First-principles data

* Ba2MnNbS6 [Fm-3m]: DFT-r2SCAN occupied S 3p band centre relative to E_F -2.54 eV
* UVP [Pnma]: DFT-r2SCAN occupied P 3p band centre relative to E_F -4.28 eV
* In4Bi3 [R-3]: r2SCAN+rVV10 occupied Bi 6p band centre relative to E_F -2.77 eV
* VSiTe3 [P-1]: r2SCAN+rVV10 occupied Te 5p band centre relative to E_F -2.54 eV
* Ag5BiSe5 [C2/m]: DFT-r2SCAN occupied Se 4p band centre relative to E_F -3.01 eV
* Y2GaP [Cmcm]: DFT-r2SCAN occupied P 3p band centre relative to E_F -2.80 eV
* LaTiTe3 [C2/m]: r2SCAN+rVV10 occupied Te 5s band centre relative to E_F -11.00 eV, number of 5p electrons per tellurium atom in filled states 4.5, occupied Te 5p band centre relative to E_F -2.63 eV
* RbNaPa2S5 [I4/mcm]: r2SCAN+rVV10 occupied S 3p band centre relative to E_F -3.82 eV
* Hf2CuAs3 [P-4m2]: DFT-r2SCAN occupied As 4p band centre relative to E_F -3.13 eV
* Chevrel-phase PuMo6Se8: DFT-r2SCAN occupied Se 4p band centre relative to E_F -3.55 eV
* Au2AlTe3 [Cc]: r2SCAN+rVV10 occupied Te 5p band centre relative to E_F -3.26 eV
* CuSn2SeS3 [R-3m]: DFT-r2SCAN occupied Se 4p band centre relative to E_F -3.71 eV, number of 3p electrons per sulfur atom in filled states 4.6, occupied S 3p band centre relative to E_F -4.13 eV
* PaAs2 [P4/nmm]: DFT-r2SCAN occupied As 4p band centre relative to E_F -3.06 eV
* Y6SnP2S3 [C2/m]: DFT-r2SCAN occupied P 3p band centre relative to E_F -3.32 eV, number of 3p electrons per sulfur atom in filled states 4.7, occupied S 3p band centre relative to E_F -5.08 eV
* Y5Sn3C [P63/mcm]: DFT-r2SCAN occupied C 2p band centre relative to E_F -1.79 eV
* Tl3RhCl7 [Cm]: r2SCAN+rVV10 occupied Cl 3p band centre relative to E_F -2.69 eV
* Y2GeSb [Cmcm]: r2SCAN+rVV10 occupied Sb 5s band centre relative to E_F -9.33 eV, number of 5p electrons per antimony atom in filled states 3.8, occupied Sb 5p band centre relative to E_F -2.46 eV
* Tl3CoCl6 [Cmc21]: r2SCAN+U+rVV10 occupied Cl 3p band centre relative to E_F -2.32 eV
* ordered SnSb0.5As0.5 [R3m]: r2SCAN+rVV10 occupied Sb 5p band centre relative to E_F -2.81 eV, number of 4s electrons per arsenic atom in filled states 1.7, occupied As 4s band centre relative to E_F -10.77 eV, number of 4p electrons per arsenic atom in filled states 3.6, occupied As 4p band centre relative to E_F -3.25 eV
* La6TeSe2S3 [C2/m]: r2SCAN+rVV10 occupied Te 5p band centre relative to E_F -3.83 eV, number of 4p electrons per selenium atom in filled states 4.5, occupied Se 4p band centre relative to E_F -4.20 eV, number of 3p electrons per sulfur atom in filled states 4.4, occupied S 3p band centre relative to E_F -4.77 eV
* Y6As5P [C2/m]: DFT-r2SCAN occupied P 3p band centre relative to E_F -2.36 eV
* PrSiAs3 [Pna21]: DFT-r2SCAN occupied As 4p band centre relative to E_F -2.81 eV
* Sc2Hf4C3S3 [C2/c]: DFT-r2SCAN occupied S 3p band centre relative to E_F -5.00 eV
* RaYbCuS3 [Cmcm]: DFT-r2SCAN occupied S 3p band centre relative to E_F -2.57 eV